Calculated properties

1. tetragonal BaLiAgGeSe4 (space group I-4), uniaxially strained by +3% along [001], zero transverse strain: r2SCAN meta-GGA E_strained − E_unstrained 3.088 meV per atom, uniaxial normal stress (compression negative) 1.201 GPa
2. monoclinic Pb3Ti2SnO9 (space group Cm), [001]–[010] shear strain: +1.5%: DFT (PBEsol) E_strained − E_unstrained 0.208 meV per atom, shear stress component 1.066 GPa
3. orthorhombic YTlOSe (space group Pmm2), under biaxial strain of +1.6% in the (010) plane: DFT (PBEsol) E_strained − E_unstrained 2.401 meV per atom, ⟨σ∥⟩ (tension positive) 0.921 GPa
4. rock-salt CaS (space group Fm-3m), under biaxial strain of +2.4% in the (111) plane: PET-OMat-S (machine-learned potential) E_strained − E_unstrained 8.700 meV per atom, ⟨σ∥⟩ (tension positive) 2.419 GPa
5. Cu2InAlO4 (space group C2/m), +1.6% uniaxial strain along [010]: PET-MAD-S 1.6 (machine-learned potential) E_strained − E_unstrained 1.601 meV per atom, uniaxial normal stress (compression negative) 2.742 GPa
6. MnFe2Ni3 (space group P4/mmm), -0.5% biaxial strain in the (001) plane: MEAM (force field) E_strained − E_unstrained 0.570 meV per atom, ⟨σ∥⟩ (tension positive) -1.619 GPa
7. monoclinic GeSi11 (space group Cm), (001) biaxial strain, ε∥ = -2.4%, ε⊥ = 0: DFT (PBEsol) E_strained − E_unstrained 17.11 meV per atom, ⟨σ∥⟩ (tension positive) -5.889 GPa
8. trigonal ordered Sn0.25Ge0.5625Si0.1875 (space group P3m1), [0001] axis strained uniaxially by +1.5%: GFN1-xTB (tight binding) E_strained − E_unstrained 1.759 meV per atom, uniaxial normal stress (compression negative) 1.383 GPa
9. ferroelectric LiNbO3, [11-20] axis strained uniaxially by +2%: DFT (PBEsol) E_strained − E_unstrained 1.946 meV per atom, uniaxial normal stress (compression negative) 3.298 GPa
10. monoclinic Cu2InGaO4 (space group P2/m), [100] axis strained uniaxially by -1%: DFT-LDA E_strained − E_unstrained 0.726 meV per atom, uniaxial normal stress (compression negative) -1.771 GPa
11. trigonal ordered Cd0.5Zn0.5Te (space group P3m1), under biaxial strain of -2.4% in the (0001) plane: PBEsol+U E_strained − E_unstrained 9.993 meV per atom, ⟨σ∥⟩ (tension positive) -2.111 GPa
12. tetragonal Sr2BiAsO6 (space group I4/m), under biaxial strain of -1.5% in the (001) plane: DFT (PBE) E_strained − E_unstrained 4.836 meV per atom, ⟨σ∥⟩ (tension positive) -3.494 GPa
13. trigonal ordered Mg0.5Cd0.5Te (space group P3m1), (0001) biaxial strain, ε∥ = +1.5%, ε⊥ = 0: PET-MAD-S 1.6 (machine-learned potential) E_strained − E_unstrained 4.038 meV per atom, ⟨σ∥⟩ (tension positive) 1.222 GPa
14. LaRhGe3 (space group I4mm), +3% biaxial strain in the (110) plane: MACE-MPA-0 (machine-learned potential) E_strained − E_unstrained 17.32 meV per atom, ⟨σ∥⟩ (tension positive) 4.446 GPa
15. Pt2NiPdGe2Si2 (space group Pm), +6.75% shear strain between [100] and [001]: SevenNet-0 (machine-learned potential) E_strained − E_unstrained 9.571 meV per atom, shear stress component 2.915 GPa
16. CdHgZn2S4 (space group P3m1), +1.2% biaxial strain in the (0001) plane: DFT (PBE) E_strained − E_unstrained 1.996 meV per atom, ⟨σ∥⟩ (tension positive) 1.200 GPa
17. Mo3Si5C8 (space group P3m1), +2% biaxial strain in the (10-10) plane, other dimensions held: PET-OMAD-S (machine-learned potential) E_strained − E_unstrained 14.09 meV per atom, ⟨σ∥⟩ (tension positive) 9.721 GPa
18. trigonal ordered Bi2Se0.75S0.25 (space group P3m1), [0001] axis strained uniaxially by +1.6%: DFT (PBE) (remark: doubtful) E_strained − E_unstrained 1.140 meV per atom
19. orthorhombic In2Ga2SeTe3 (space group Fmm2), [010] axis strained uniaxially by +1.5%: DFT (PBE) E_strained − E_unstrained 0.542 meV per atom, uniaxial normal stress (compression negative) 0.418 GPa
20. orthorhombic HfGeO4 (space group Cmmm), under biaxial strain of -3% in the (001) plane: DFT (PBE) E_strained − E_unstrained 23.59 meV per atom, ⟨σ∥⟩ (tension positive) -11.48 GPa
21. rhombohedral Lu2Zn17 (space group R-3m), under biaxial strain of +2.4% in the (0001) plane: PET-OMAD-S (machine-learned potential) E_strained − E_unstrained 8.865 meV per atom, ⟨σ∥⟩ (tension positive) 3.774 GPa
22. trigonal ScIn3O6 (space group P-3m1), [11-20] axis strained uniaxially by +0.8%: SevenNet-0+D3(BJ) (machine-learned potential) E_strained − E_unstrained 0.302 meV per atom, uniaxial normal stress (compression negative) 0.900 GPa
23. C15 TiCo2 (space group Fd-3m), +3% uniaxial strain along [001]: r2SCAN meta-GGA (remark: doubtful: it includes the strain energy of another functional's geometry) E_strained − E_unstrained 7.167 meV per atom
24. trigonal SrGaGeH (space group P3m1), under biaxial strain of +2% in the (10-10) plane: DFT (PBEsol) E_strained − E_unstrained 4.703 meV per atom, ⟨σ∥⟩ (tension positive) 1.907 GPa
25. Li4GeO4 (space group P-1), +2% biaxial strain in the (001) plane, other dimensions held: rigid-ion Morse (force field) E_strained − E_unstrained 4.285 meV per atom, ⟨σ∥⟩ (tension positive) 3.220 GPa
26. ZnTe, [110] axis strained uniaxially by +3%: MACE-MPA-0 (machine-learned potential) E_strained − E_unstrained 4.409 meV per atom, uniaxial normal stress (compression negative) 1.550 GPa
27. tetragonal ordered Hf0.75Zr0.25O2 (space group P-4m2), under biaxial strain of +1.2% in the (001) plane: PET-OMAD-S (machine-learned potential) E_strained − E_unstrained 5.342 meV per atom, ⟨σ∥⟩ (tension positive) 6.481 GPa
28. monoclinic SnZnSi2O6 (space group C2/c), under biaxial strain of +2.25% in the (100) plane: DFT (PBEsol) E_strained − E_unstrained 4.072 meV per atom, ⟨σ∥⟩ (tension positive) 2.297 GPa
29. GeSSe, two-dimensional crystal, biaxial strain ε∥ = +1%: WC (remark: doubtful: it includes the strain energy of another functional's geometry) E_strained − E_unstrained 4.219 meV per atom
30. tetragonal Fe8Co7Ni (space group P4/mmm), (001) biaxial strain, ε∥ = -3%, ε⊥ = 0: EAM (force field) E_strained − E_unstrained 25.40 meV per atom, ⟨σ∥⟩ (tension positive) -12.67 GPa
31. CoZnSiO4 (space group Imma), -2% biaxial strain in the (100) plane: rigid-ion Morse (force field) E_strained − E_unstrained 8.924 meV per atom, ⟨σ∥⟩ (tension positive) -7.356 GPa
32. monoclinic YTaO4 (space group P2_1), under biaxial strain of +0.8% in the (001) plane: DFT (PBE) (remark: doubtful: it includes the strain energy of another functional's geometry) E_strained − E_unstrained -2.568 meV per atom